First-principles data

Crystal, Space group, Case, Functional, Remark, Result, experiment
tetragonal Cu2GaTlS4, "I-4, no. 82", -, r²SCAN, -, computed E_g 0.00 eV, -
rhombohedral PbZnSeTe, "R3m, no. 160", -, DFT-LDA, doubtful: it includes the strain energy of another functional's geometry, formation enthalpy -0.25 eV per atom, -
monoclinic SnSi2O6, "C2, no. 5", -, GGA-PBE, -, V/N 14.9 Å³ per atom, -
orthorhombic SnSiO4, "Cmmm, no. 65", "+2.4% biaxial strain in the (001) plane, other dimensions held", GGA-PBEsol, without LO-TO splitting, highest phonon wavenumber at q = 0 (without LO–TO splitting) 765 cm^-1, -
Mg2SnGeN4, Pc, -, GGA-PBE, -, lattice parameter a 5.382 Å; length of lattice vector b 6.819 Å; c-axis lattice parameter 5.743 Å; density 4.664 g cm⁻³; average nearest-neighbor distance 1.983 Å; cell angle beta (conventional cell) 90.02 °, -
tetragonal TaRuCoAl, "P4mm, no. 99", -, PET-OMat-S (machine-learned potential), -, arithmetic mean of the Voigt and Reuss shear moduli 83.02 GPa; E_VRH 218.8 GPa; c11 286.1 GPa; c12 164.8 GPa; c13 148.3 GPa; c33 301.8 GPa, -
InAlO3, R32, "+2% biaxial strain in the (10-10) plane, other dimensions held", GGA-PBEsol, -, strain energy 10.43 meV/atom; avg. in-plane stress (+ = tension) 8.100 GPa, -
tetragonal KNaPbN2, "P-4m2, no. 115", -, GGA-PBE, -, lattice parameter a 4.101 Å; c-axis lattice parameter 6.442 Å; density 4.557 g cm⁻³; average nearest-neighbor distance 2.466 Å; shortest Pb nearest-neighbour distance 2.355 Å; maximum distance from Pb to its first-shell neighbors 2.355 Å, -
monoclinic Pd3Fe, "C2/m, no. 12", -, PET-OMat-S (machine-learned potential), without LO-TO splitting, highest phonon wavenumber at q = 0 (without LO–TO splitting) 241 cm^-1, -
Ge3Si, P63mc, -2.4% biaxial strain in the (0001) plane, GGA-PBE, doubtful: so small a gap may close between the k-points, computed E_g 0.07 eV, -
B2 LaMg, -, -0.5% biaxial strain in the (110) plane, GGA-PBE, -, lowest q = 0 optical phonon frequency ν_opt (minus sign if imaginary) 193.2 cm^-1, -
tetragonal TaRu, "P4/mmm, no. 123", started as Cmmm, TPSS, doubtful: it includes the strain energy of another functional's geometry, energy difference ΔE with respect to the P4/mmm phase 1.16 meV/atom, -
tetragonal FeTa2O6, "P4_2/mnm, no. 136", spins alternating (001) planes, PBEsol+U, -, maximum local spin moment 3.704 μ_B, FeTa2O6 (P42/mnm): ordered moment 4.08 μB (for Fe)
cubic MgCdAl4O8, "F-43m, no. 216", -, r²SCAN, -, harmonic mean of the directional hole effective masses 1.116 m_e, -
monoclinic Mn3FeSb4, "P2/m, no. 10", -, GGA-PBEsol, -, net spin moment 1.38 μB per atom, -
orthorhombic SrBiO2I, "Cmcm, no. 63", -0.5% biaxial strain in the (010) plane, GGA-PBEsol, -, maximum distance from I to its first-shell neighbors 4.576 Å; relative change in the (010) interplanar spacing 0.535 %, -